Simulation summary

tetragonal Hf₃MnPd₁₂ (P4/mmm, No. 123) was studied in HISS, where its density of states within about 0.4 eV of the Fermi level equals 0.169 states/eV per atom, its spin polarisation near the Fermi level equals 0.71 % and its largest spin moment on one atom equals 4.624 μB.
Within LDA, trigonal Cr₂Ga₂Se₅ (P3̄m1, No. 164) (remark: without LO-TO splitting) is found to have a highest zone-center phonon of 273 cm⁻¹.
Within r2SCAN, MgBeZn2Se4 (I-42m) is found to have an electron effective mass of 0.18 electron masses.
Within SevenNet-0 (machine-learned potential), orthorhombic Co₃IrSi₈ (Cmmm, No. 65) (remark: without LO-TO splitting) is found to have a highest zone-center phonon of 381 cm⁻¹.